DFT (r2SCAN) run on Mg3Rh2F12 (P-421m), (110) surface finished: E_ads of CO (this calculation's functional) = -2.52 eV
DFT (r2SCAN) run on pyrite-type MgF₂(111) finished: E_ads of CO (this calculation's functional) = -0.38 eV, bond length of adsorbed CO = 1.123 Å
r2SCAN+rVV10 run on NaAgSc₆I₁₂(112̄0) (R3̄) finished: E_ads of CO (this calculation's functional) = -0.81 eV, bond length of adsorbed CO = 1.128 Å
DFT (r2SCAN) run on Mg3Co2F12 (P-421m), (110) surface finished: E_ads of CO (this calculation's functional) = -0.58 eV